Simulation summary

* Al at the Ir/TaN coincidence phase boundary, (111) plane of Ir against the N-terminated (0001) plane of WC-type TaN, one solute atom per 1.02 nm², matched at 16:13 surface cells, rotated by 13.9°, TaN strained by 2.7% and 2.7%: RPBE (remark: the same calculation in r2SCAN missed its lab check; an idealized interface, with no sites tried inside the TaN; the fracture surfaces are metastable) solute-induced change in the work of separation per solute atom in the Rice-Wang model, solute on the TaN side after fracture (negative = embrittling) 0.93 eV
* Si (Fd-3m), interstitial Ru at the 90° Shockley partial, Burgers vector 1/6⟨112⟩, line along ⟨110⟩, glide plane (111), core structure: glide set, with the double-period reconstruction, one defect per 15.4 Å of line: DFT (r2SCAN) (remark: this method missed its lab check) defect–dislocation binding energy for q = 0, positive for attraction 0.52 eV, defect–dislocation binding energy for q = +1, positive for attraction 0.59 eV, defect–dislocation binding energy for q = -1, positive for attraction 0.75 eV
* short-circuited RuAl(001)/wz-Al0.67Sc0.33N(0001)/RuAl(001) heterostructure with each electrode terminated by its Ru plane, 8 cation planes thick, ordered alloy with zigzag chains of the rarer cation, CsCl-type RuAl strained to fit the film, abrupt single-domain model, polarized from bottom to top, with one N moved from the film's outermost layer into the electrode at the bottom interface, one per 83 Å², neutral cell, planes counted from the interface that the polarization points away from: r2SCAN+rVV10 (remark: not checked against measurements; the electrode is strained by up to 5.5%) average Bader charge of the cations in cation plane 1 2.14 e, average Bader charge of the cations in cation plane 2 2.23 e, average Bader charge of the cations in cation plane 3 2.23 e, average Bader charge of the cations in cation plane 4 2.23 e, average Bader charge of the cations in cation plane 5 2.23 e, average Bader charge of the cations in cation plane 6 2.22 e
* YAl3N4 (Cm), Rh on Al's site, an ordered alloy, on the 2a site with 4 N neighbours at a mean 1.95 Å: DFT (r2SCAN) (remark: the spin is unsure) number of unpaired electrons in the +2 charge state 0.0, number of unpaired electrons in the +1 charge state 1, Rh site-projected magnetic moment inside the PAW augmentation sphere, defect charge +1 0.57 μ_B
* low-cristobalite SiO2(101) with 4.9 F per nm², etch step (*O)2SiF2 + H(g) → (*O)SiHF2 + *O• (H• breaking the Si-O back bond, from the Si side; once the site has reacted with 1 HF), 1.63 nm² cell: HSE06-D3(BJ)//r2SCAN+rVV10 with a CCSD(T) cluster correction (remark: this method missed its lab check on barriers; semilocal DFT tends to lower or remove radicals' barriers) activation barrier in the reverse direction 0.99 eV
* reaction WH2Cp2* + O* → WH2(Cp)* + cyclo[CH(O)CHCHCHCH]* on W(110): harmonic transition-state theory on rev-vdW-DF2 (remark: this method missed its lab check on barriers; the saddle is only one stage's, and another may be higher; a lower path, on which other bonds change too, may exist; DFT didn't follow the whole path) log10(k_rev/s⁻¹) at 300 °C, per site at unit coverages 3.4
* Si2N2O (Cmc21), B on Si's site, net spin 2 μB at charge +1 and 1 μB at charge 0: DFT (r2SCAN) (remark: one charge would lose its carrier to a band; such values missed their lab check) effective harmonic phonon energy of the q = +1 potential energy curve in the +1/0 configuration coordinate diagram 45 meV, Franck–Condon energy E_FC in final charge state 0, from the ground-state geometry of initial charge state +1 0.54 eV, Huang–Rhys factor on the q = 0 potential energy surface, starting from the q = +1 structure 6.9, effective harmonic phonon energy of the q = 0 potential energy curve in the +1/0 configuration coordinate diagram 59 meV, 0 K emission peak width (FWHM) for capture of a CBM electron by the +1 charge state 0.49 eV
* α-germanium, Cu_Ge defect, at the measured lattice, charge -2, spin 1/2, about Cs symmetry, nucleus: Ge with 4 Ge at 2.45 to 2.46 Å, 2.46 Å from the atom with the most spin, mean of 2 alike: r2SCAN on HSE06 geometries (remark: probably depends on the cell's size; sensitive to the k-mesh) net spin within the atom's Voronoi cell 0.027 electrons
* amorphous Ga2O3, O atom (bonded to 3 Ga; 3.49 Å from the defect) (the higher in shift of 2 such) at interstitial H (charge -1; as H on metal; nearest metals Ga at 1.7 Å, Ga at 1.9 Å, Ga at 2.8 Å, Ga at 3.2 Å and Ga at 3.3 Å): DFT (r2SCAN) (remark: not checked against measurements; a learned potential made the glass; usually not the lowest form at this charge; without the cell's charged background, about 0.2 eV higher per unit of positive charge; with the core hole its sign may differ) initial-state O 1s core-level shift (CLS) from the mean O binding energy in the defect-free film -0.34 eV, O 1s binding energy shift in the initial-state approximation, relative to the same atom without the defect -0.11 eV
* hydroxylated m-HfO2(-111) slab carrying 2.3 terminal OH and 2.3 bridging OH groups per square nanometre, reaction O-H* + GeCl4 → O-GeCl3* + HCl (first ligand exchange), 1.31 nm² cell: HSE06-D3(BJ)//r2SCAN+rVV10 computed thin-slab band gap including surface states before the reaction 5.93 eV, energy of the slab's highest occupied state with respect to vacuum prior to reaction -7.75 eV, lowest unoccupied energy level of the starting slab with respect to vacuum -1.82 eV
* GaN(10-10) surface with one terminal Ga-F bond per top-layer Ga and one terminal N-H bond per top-layer N, etch step *Ga + *NH2 + HF(g) → *Ga-F + NH3(g) (HF turning NH2 into NH3; once the site has reacted with 1 HF), 0.99 nm² cell: r2SCAN+rVV10 new Ga-F bond length in the product 2.39 Å
* rutile germania, Sc_Ge defect, charge 0, spin 1/2, about Cs symmetry, nucleus: Ge with 6 O at 1.83 to 1.97 Å, 1.97 Å from the atom with the most spin: PBEsol on HSE06 geometries (remark: the isotropic part lacks core polarization) ⁷³Ge isotropic HF parameter a 5.14 MHz, b(⁷³Ge) (hyperfine tensor with A∥ = a + 2b) 0.08 MHz